{"compound": "bare W(110) surface", "system": "(cyclopentadienyl)tris(dimethylamido)hafnium adsorbed on a full inhibitor layer of trichloro(propyl)silane (bound by Si(nPr)Cl3 → SiC3H7* + 3 Cl*; 1.3 per nm²), supercell area of 1.48 nm²", "method": "r2SCAN+rVV10", "remark": "not checked against measurements; the inhibitors move aside, over an unknown barrier", "molecular E_ads, negative for exothermic adsorption [eV]": -1.01}
{"compound": "amorphous Al₂O₃ with 7.2 OH/nm²", "system": "isopropoxodimethylaluminium adsorbed, supercell area of 1.11 nm²", "method": "r2SCAN+rVV10", "remark": "not checked against measurements; includes a surface proton's move; one patch of a glass that a learned potential made; the slab has a lower form", "molecular E_ads, negative for exothermic adsorption [eV]": -2.67}
{"compound": "bare Ru(0001) surface", "system": "(cyclopentadienyl)trimethoxohafnium adsorbed on a full inhibitor layer of (dimethylamino)trimethylsilane (bound by SiMe3(NMe2) → SiC5H14N* + ½ H2; 1.9 per nm²), supercell area of 1.57 nm²", "method": "optB88-vdW//r2SCAN+rVV10", "remark": "not checked against measurements", "molecular E_ads, negative for exothermic adsorption [eV]": -0.72}
{"compound": "amorphous SiO2 with 4.1 OH per nm²", "system": "HfCl4 adsorbed on a full inhibitor layer of trimethoxy(propyl)silane (bound by Si(nPr)(OMe)3 + H* → SiC5H13O2* + CH4O; 2.8 per nm²), less one molecule per cell,, 1.45 nm² cell", "method": "rev-vdW-DF2//r2SCAN+rVV10", "remark": "not checked against measurements; one patch of a glass that a learned potential made; the slab has a lower form", "molecular E_ads, negative for exothermic adsorption [eV]": -1.04}